DFT results

At the r2SCAN level, Cu4SrSi3 [P4/mmm] shows a modulus of rigidity of 48 GPa and a Young's modulus (Y) of 125 GPa.

According to r2SCAN+rVV10, Sc3SbTe3 [I4132] has a modulus of rigidity of 32 GPa and a Young's modulus (Y) of 79 GPa.

According to r2SCAN, Tb2Rh3Sn5 [Cmc21] has a modulus of rigidity of 46 GPa and a Young's modulus (Y) of 120 GPa.

At the r2SCAN level, AlZn3Sr2 [P-6m2] shows a modulus of rigidity of 21 GPa and a Young's modulus (Y) of 53 GPa.

At the r2SCAN level, MgPt7 [Fm-3m] shows a modulus of rigidity of 73 GPa and a Young's modulus (Y) of 199 GPa.

According to r2SCAN+U, V3Mn2O8 [P31c] has a modulus of rigidity of 48 GPa and a Young's modulus (Y) of 129 GPa.

According to r2SCAN+U+rVV10, NbVO5 [P4/n] has a modulus of rigidity of 51 GPa and a Young's modulus (Y) of 114 GPa.

At the r2SCAN level, Pd20Mn3P6 [Fm-3m] shows a modulus of rigidity of 41 GPa and a Young's modulus (Y) of 113 GPa.

According to r2SCAN, PtY4Te [Pnma] has a modulus of rigidity of 32 GPa and a Young's modulus (Y) of 82 GPa.

According to r2SCAN, ZrLa4N5 [C2/m] has a modulus of rigidity of 78 GPa and a Young's modulus (Y) of 195 GPa.

According to r2SCAN, Ca3Nb4O12F2 [R-3m] has a modulus of rigidity of 90 GPa and a Young's modulus (Y) of 221 GPa.

According to r2SCAN, Co4YGe6 [I-42m] has a modulus of rigidity of 67 GPa and a Young's modulus (Y) of 175 GPa.

According to r2SCAN, AlZnAu2 [P4mm] has a modulus of rigidity of 40 GPa and a Young's modulus (Y) of 106 GPa.

At the r2SCAN level, In2Mg2Se4S [P-3m1] shows a modulus of rigidity of 14 GPa and a Young's modulus (Y) of 36 GPa.

According to r2SCAN+rVV10, TlSr4O5 [I4/m] has a modulus of rigidity of 52 GPa and a Young's modulus (Y) of 132 GPa.

According to r2SCAN, Nb5N4 [I4/m] has a modulus of rigidity of 132 GPa and a Young's modulus (Y) of 346 GPa.

At the r2SCAN+rVV10 level, rhombohedral AlBiO3 [R3c] shows a modulus of rigidity of 79 GPa and a Young's modulus (Y) of 200 GPa.

At the r2SCAN level, α-ThSi2-type LaSi2 [I41/amd] shows a modulus of rigidity of 42 GPa and a Young's modulus (Y) of 107 GPa.

According to r2SCAN+rVV10, ordered AlSb0.5P0.5 [I-42d] has a modulus of rigidity of 41 GPa and a Young's modulus (Y) of 103 GPa.

According to r2SCAN, CrP [Pnma] has a modulus of rigidity of 93 GPa and a Young's modulus (Y) of 205 GPa.

According to r2SCAN+rVV10, YScO3 [Pnma] has a modulus of rigidity of 91 GPa and a Young's modulus (Y) of 235 GPa.

At the r2SCAN level, AgIrY4 [F-43m] shows a modulus of rigidity of 25 GPa and a Young's modulus (Y) of 66 GPa.

According to r2SCAN+U, Cu3SrGe4O12 [Im-3] has a modulus of rigidity of 138 GPa and a Young's modulus (Y) of 346 GPa.

According to r2SCAN, Cr2Yb2C3 [C2/m] has a modulus of rigidity of 59 GPa and a Young's modulus (Y) of 153 GPa.